First-principles data

Within HSE06+D3, Ga4CdSb4S (space group R3m) is found to have an enthalpy of formation of -0.29 eV/atom.
ZnMg2Se2S (space group Cmc2_1) was studied in DD-RSH-CAM with spin-orbit coupling, where its computed band gap equals 4.32 eV.
Within r2SCAN+rVV10, Zn4MgTe5 (space group I-4m2) is found to have a K_0 of 49 GPa.
Within HSE06, InSb2Se3 (space group C2/m) is found to have a computed band gap of 0.47 eV.
Within r2SCAN+rVV10, InZnAgS3 (space group Cm) is found to have a crystal density of 4.73 g/cm3, a decomposition energy ΔE_d (compound minus competing phases) of 20 meV/atom and an energy of cohesion of 3.46 eV/atom.
Within r2SCAN+rVV10, Nd3NSe3 (space group Pnma) is found to have an enthalpy of formation of -2.11 eV/atom.
Al8Fe4Y (space group I4/mmm) was studied in r²SCAN, where its magnetic moment per atom equals 0.54 Bohr magnetons per atom.
Within r2SCAN, with independent particles, NiMnAs (space group Pnma) is found to have an Im(ñ) of the film at 365 nm of 2.27 and a film refractive index at 365 nm of 2.38.